First-principles data

HCOOH adsorbed on bare Mo(110), coverage 0.89 per nm², intact
functional: r²SCAN+rVV10
remark: this method missed its lab check
adsorption energy, negative when adsorption is favourable: -1.93 eV

PCl$_{3}$ on β-Si$_{3}$N$_{4}$(0001) with surface coverages of 6.0 NH$_{2}$/nm² and 6.0 NH/nm², not dissociated, surface concentration 0.67E14 cm-2
functional: HSE06-D3//r²SCAN+rVV10
remark: not checked against measurements
adsorption energy, negative when adsorption is favourable: -0.85 eV

InCl$_{3}$/m-HfO$_{2}$($\bar{1}$11) adsorption system, fluorinated surface with 18.3 fluorine atoms/nm², not dissociated, surface concentration 0.76E14 cm-2
functional: rev-vdW-DF2//r²SCAN+rVV10
remark: not checked against measurements; partly dissociated, with a bond stretched by over 18%; counts from the monomer, though the vapour can be largely dimers; the surface is metastable, as it has a lower form; a bond of the surface opens
adsorption energy, negative when adsorption is favourable: -0.78 eV

AlH3(N(CH3)3) adsorbed on Al-terminated θ-CuAl2(001)
functional: optB88-vdW//rev-vdW-DF2
remark: the same calculation in rev-vdW-DF2 missed its lab check
surface binding energy of the adsorbate, E$_{b}$ (negative if bound): -1.72 eV
formation energy ΔE$_{f}$ with respect to solid aluminum and gaseous CH$_{4}$, NH$_{3}$ and H$_{2}$: 0.66 eV

CH$_{2}$CO on the (111) surface of iridium precovered with 15.5 zinc atoms per nm², periodic surface cell of 1.03 square nanometres
functional: RPBE//rev-vdW-DF2
remark: the same calculation in rev-vdW-DF2 missed its lab check on clean surfaces
surface binding energy of the adsorbate, E$_{b}$ (negative if bound): 0.56 eV
E$_{ads}$ − E$_{ads}$(clean surface), positive if weaker: 1.43 eV

HCl surface species on a Mo$_{3}$Si(110) slab with silicon termination
functional: r²SCAN+rVV10//rev-vdW-DF2
remark: the same calculation in rev-vdW-DF2 missed its lab check
surface binding energy of the adsorbate, E$_{b}$ (negative if bound): -0.32 eV

CO adsorbed on Si(100)-(2×1), with one H on each dimer atom, coverage 0.85 per nm², intact
functional: RPA+rSE@PBEsol//r²SCAN+rVV10
remark: not checked against measurements; at best metastable, as a reacted form is lower in r2SCAN+rVV10
adsorption energy, negative when adsorption is favourable: -0.13 eV

CH3Cl adsorbed on Ni-terminated δ-Ni2Si(100) (axes b < a < c)
functional: r²SCAN+rVV10//rev-vdW-DF2
remark: the same calculation in rev-vdW-DF2 missed its lab check
surface binding energy of the adsorbate, E$_{b}$ (negative if bound): -0.90 eV
E$_{form}$ (ref. CH$_{4}$(g), HCl(g), H$_{2}$(g)): 0.04 eV